Computed values

At the r2SCAN level, monoclinic Ta2V3Mo4 intermetallic [C2/m, no. 12] shows a formation energy per atom of -0.08 eV atom⁻¹.
At the r2SCAN+rVV10 level, monoclinic C14H10Ag2N2O9 [C2/c, no. 15] shows a volume of 10.0 Å³ per atom.
At the r2SCAN level, orthorhombic nickel boride (Ni3B) [Pnma, no. 62] shows a bulk modulus of 251 GPa.
At the r2SCAN level, orthorhombic hafnium copper silicide (Hf3Cu4Si4) [Immm, no. 71] shows an average partial charge on hafnium by Bader partitioning of 1.58 e, an average partial charge on copper by Bader partitioning of -0.42 e and an average partial charge on silicon by Bader partitioning of -0.76 e.
According to r2SCAN+rVV10, orthorhombic thallium lanthanum silver sulfide (TlLa2AgS4) [Cmcm, no. 63] has an electron density-of-states effective mass of 2.2 m₀, an electron effective density of states (Nc) at 300 K of 8.3e+19 cm⁻³, an energy offset of the second conduction band from the first of 0.00 eV, a valence-band hole effective mass of 0.83 m₀, a hole density-of-states effective mass of 0.89 m₀ and a VB effective density of states at 300 K of 2.1e+19 cm⁻³.
At the r2SCAN level, monoclinic KSc(SO4)2 [C2/m, no. 12] shows an electron band mass of 3.60 m₀.
According to HSE06, monoclinic SrMo3O6(PO4)2 [P21/m, no. 11] has a calculated band gap of 2.26 eV.
According to r2SCAN+rVV10, monoclinic rubidium thallium neptunium selenide (Rb3TlNp2Se6) [C2/m, no. 12] has a VB1–VB2 splitting in the spin channel of the VBM of 0.36 eV.